Simulation summary

| crystal | symmetry | system | measured | method | remark | result |
|---|---|---|---|---|---|---|
| Ga5As3S3 | Pmm2 | at 300 K | - | DFT-r2SCAN | - | a-axis lattice thermal conductivity 20 W/m·K; b-axis lattice thermal conductivity 7.8 W/m·K; lattice thermal conductivity κ_l in the c direction 13 W/m·K |
| Sr3AlO4F | I4/mcm | at 300 kelvin | - | DFT-r2SCAN | - | lattice thermal conductivity (k_L) 1.9 W/m·K; κ_L (isotopically pure) 1.9 W/m·K; phonon thermal conductivity κ_ph in grains of size 100 nm 1.7 W/m·K; lattice contribution to the thermal diffusivity 0.78 mm²/s; isochoric heat capacity per unit volume 2.40 MJ/(m³ K); anharmonic phonon linewidth as a percentage of phonon frequency (weighted by heat capacity) 6.2 |
| CrSnO2 | P63/mmc | at 300 K | - | r2SCAN+U | metallic, and in good metals electrons carry most of the heat; the lattice part leaves out scattering by electrons, so may be too high | a-axis lattice thermal conductivity 32 W/m·K; b-axis lattice thermal conductivity 32 W/m·K; lattice thermal conductivity κ_l in the c direction 15 W/m·K |
| BiZnO2F | P4mm | at 300 K | - | r2SCAN+rVV10 | - | a-axis lattice thermal conductivity 5.6 W/m·K; b-axis lattice thermal conductivity 5.6 W/m·K; lattice thermal conductivity κ_l in the c direction 2.1 W/m·K |
| rutile RuO2 | - | at 300 kelvin | - | DFT-r2SCAN | - | lattice thermal conductivity (k_L) 56 W/m·K; κ_L (isotopically pure) 59 W/m·K; phonon thermal conductivity κ_ph in grains of size 100 nm 26 W/m·K; lattice contribution to the thermal diffusivity 19 mm²/s; isochoric heat capacity per unit volume 2.86 MJ/(m³ K); anharmonic phonon linewidth as a percentage of phonon frequency (weighted by heat capacity) 0.52 |
| SrGa2Si2O8 feldspar | - | at 300 kelvin | - | DFT-r2SCAN | - | a-axis lattice thermal conductivity 1.2 W/m·K; b-axis lattice thermal conductivity 1.0 W/m·K; lattice thermal conductivity κ_l in the c direction 1.0 W/m·K |
| bismuthinite (Bi2S3) | - | at 300 kelvin | thermal conductivity 0.92 W/(m K) (polycrystal, 323 K, undoped, spark plasma sintered, total) | r2SCAN+rVV10 | - | b-axis lattice thermal conductivity 2.3 W/m·K |
| FeCo2B | Pnma | at 300 K | - | DFT-r2SCAN | metallic, and in good metals electrons carry most of the heat; the lattice part leaves out scattering by electrons, so may be too high | lattice thermal conductivity (k_L) 9.8 W/m·K; κ_L (isotopically pure) 9.9 W/m·K; phonon thermal conductivity κ_ph in grains of size 100 nm 7.1 W/m·K; lattice contribution to the thermal diffusivity 2.7 mm²/s; isochoric heat capacity per unit volume 3.63 MJ/(m³ K); anharmonic phonon linewidth as a percentage of phonon frequency (weighted by heat capacity) 0.77 |
| zircon-type NbBO4 | - | at 600 kelvin | - | DFT-r2SCAN | - | lattice thermal conductivity (k_L) 16 W/m·K; κ_L (isotopically pure) 16 W/m·K; phonon thermal conductivity κ_ph in grains of size 100 nm 11 W/m·K; lattice contribution to the thermal diffusivity 4.1 mm²/s; isochoric heat capacity per unit volume 3.98 MJ/(m³ K); anharmonic phonon linewidth as a percentage of phonon frequency (weighted by heat capacity) 1.6 |
| Y6PdBr10 | P-1 | at 300 kelvin | - | r2SCAN+rVV10 | - | lattice thermal conductivity (k_L) 0.86 W/m·K; κ_L (isotopically pure) 0.87 W/m·K; phonon thermal conductivity κ_ph in grains of size 100 nm 0.67 W/m·K; lattice contribution to the thermal diffusivity 0.66 mm²/s; isochoric heat capacity per unit volume 1.30 MJ/(m³ K); anharmonic phonon linewidth as a percentage of phonon frequency (weighted by heat capacity) 2.7 |
| BaSiTeO6 | P312 | at 300 K | - | DFT-r2SCAN | - | lattice thermal conductivity (k_L) 8.7 W/m·K; κ_L (isotopically pure) 8.8 W/m·K; phonon thermal conductivity κ_ph in grains of size 100 nm 6.0 W/m·K; lattice contribution to the thermal diffusivity 4.2 mm²/s; isochoric heat capacity per unit volume 2.07 MJ/(m³ K); anharmonic phonon linewidth as a percentage of phonon frequency (weighted by heat capacity) 1.0 |
| MgZnO2 | P3m1 | at 600 K | - | DFT-r2SCAN | - | lattice thermal conductivity (k_L) 4.7 W/m·K; κ_L (isotopically pure) 4.7 W/m·K; phonon thermal conductivity κ_ph in grains of size 100 nm 4.1 W/m·K; lattice contribution to the thermal diffusivity 1.3 mm²/s; isochoric heat capacity per unit volume 3.62 MJ/(m³ K); anharmonic phonon linewidth as a percentage of phonon frequency (weighted by heat capacity) 6.1 |
| MnPO4 | C2/c | at 600 K | - | r2SCAN+U | - | a-axis lattice thermal conductivity 5.1 W/m·K; b-axis lattice thermal conductivity 5.0 W/m·K; lattice thermal conductivity κ_l in the c direction 3.4 W/m·K |
| BiInS | C2/m | at 300 kelvin | - | r2SCAN+rVV10 | - | lattice thermal conductivity (k_L) 3.1 W/m·K; κ_L (isotopically pure) 3.1 W/m·K; phonon thermal conductivity κ_ph in grains of size 100 nm 2.0 W/m·K; lattice contribution to the thermal diffusivity 2.3 mm²/s; isochoric heat capacity per unit volume 1.32 MJ/(m³ K); anharmonic phonon linewidth as a percentage of phonon frequency (weighted by heat capacity) 1.5 |
| Mn2VO6 | P4_2/mnm | at 300 kelvin | - | r2SCAN+U | - | a-axis lattice thermal conductivity 22 W/m·K; b-axis lattice thermal conductivity 22 W/m·K; lattice thermal conductivity κ_l in the c direction 38 W/m·K |
| Be4Te3Se | P-4m2 | at 300 kelvin | - | DFT-r2SCAN | - | a-axis lattice thermal conductivity 44 W/m·K; b-axis lattice thermal conductivity 44 W/m·K; lattice thermal conductivity κ_l in the c direction 30 W/m·K |
| mariinskite (BeCr2O4) | - | at 300 kelvin | - | r2SCAN+U | - | a-axis lattice thermal conductivity 40 W/m·K; b-axis lattice thermal conductivity 49 W/m·K; lattice thermal conductivity κ_l in the c direction 53 W/m·K |
| PtInF6 | P-1 | at 300 kelvin | - | DFT-r2SCAN | - | lattice thermal conductivity (k_L) 5.3 W/m·K; κ_L (isotopically pure) 5.3 W/m·K; phonon thermal conductivity κ_ph in grains of size 100 nm 4.2 W/m·K; lattice contribution to the thermal diffusivity 2.1 mm²/s; isochoric heat capacity per unit volume 2.54 MJ/(m³ K); anharmonic phonon linewidth as a percentage of phonon frequency (weighted by heat capacity) 3.9 |
| MgHg2Te3 | Cmc2_1 | at 300 kelvin | - | r2SCAN+rVV10 | - | lattice thermal conductivity (k_L) 0.40 W/m·K; κ_L (isotopically pure) 0.41 W/m·K; phonon thermal conductivity κ_ph in grains of size 100 nm 0.32 W/m·K; lattice contribution to the thermal diffusivity 0.35 mm²/s; isochoric heat capacity per unit volume 1.17 MJ/(m³ K); anharmonic phonon linewidth as a percentage of phonon frequency (weighted by heat capacity) 7.6 |
| BaAu2S2 | I4_1/amd | at 300 kelvin | - | r2SCAN+rVV10 | - | a-axis lattice thermal conductivity 1.8 W/m·K; b-axis lattice thermal conductivity 1.8 W/m·K; lattice thermal conductivity κ_l in the c direction 0.97 W/m·K |
| BaSn2S3 | P21/m | at 300 K | - | r2SCAN+rVV10 | - | a-axis lattice thermal conductivity 0.99 W/m·K; b-axis lattice thermal conductivity 0.92 W/m·K; lattice thermal conductivity κ_l in the c direction 0.91 W/m·K |
| MnFeS2 | P-4m2 | at 600 kelvin | - | r2SCAN+rVV10 | - | a-axis lattice thermal conductivity 6.0 W/m·K; b-axis lattice thermal conductivity 6.0 W/m·K; lattice thermal conductivity κ_l in the c direction 1.1 W/m·K |
| Mg(HSeO3)2 | P21/c | at 300 K | - | DFT-r2SCAN | - | a-axis lattice thermal conductivity 3.6 W/m·K; b-axis lattice thermal conductivity 2.6 W/m·K; lattice thermal conductivity κ_l in the c direction 3.3 W/m·K |
| BaSb | P-6m2 | at 300 kelvin | - | r2SCAN+rVV10 | - | a-axis lattice thermal conductivity 2.2 W/m·K; b-axis lattice thermal conductivity 2.2 W/m·K; lattice thermal conductivity κ_l in the c direction 1.7 W/m·K |